## β-Ga2O3 (space group C2/m), interstitial C, charge +1, spin 1/2, about C1 symmetry, nucleus: Ga with 6 O at 1.92 to 2.14 Å, 4.58 Å from the atom with the most spin
r2SCAN on HSE06 geometries results
remark: this charge is never the stable one
quadrupole coupling eQVzz/h of ⁶⁹Ga: 12.7 MHz
net spin on the atom (in its Voronoi cell): 0.005 electrons

## α-gallium mononitride, Vac<sub>Ga</sub>–Mn<sub>Ga</sub>, charge -3, spin 2, about Cs symmetry, nucleus: Ga with 4 N at 1.93 to 1.96 Å, 3.27 Å from the atom with the most spin, mean of 2 alike
r2SCAN on HSE06 geometries results
remark: may be spin-contaminated
quadrupole coupling eQVzz/h of ⁶⁹Ga: -7.17 MHz
net spin on the atom (in its Voronoi cell): 0.007 electrons